DFT results

| crystal | case | theory | remark | energy relative to F on the surface [eV] |
|---|---|---|---|---|
| Al/Ru-terminated RuAl(110) with F in a subsurface interstitial position | F adlayer at 10.5 at./nm² (8 at./cell), most weakly held atom buried at its energetically preferred site 2.15–4.3 Å down, rest of the layer still on the surface | r2SCAN+rVV10 on rescaled rev-vdW-DF2 geometries | the same calculation in rev-vdW-DF2 missed its lab check on pure metals; the slab may have a lower magnetic state; metastable, as a structure with a displaced host atom lies over 1 eV lower; reference state: metastable, as a structure with a displaced host atom lies over 1 eV lower | 3.54 |